| crystal | symmetry | method | total magnetic moment per atom [Bohr magnetons per atom] |
|---|---|---|---|
| V5Ge3 | I4/mcm | vdW-DF-cx | 0.00 |
| TaCl3 | C2/m | LDA | 0.00 |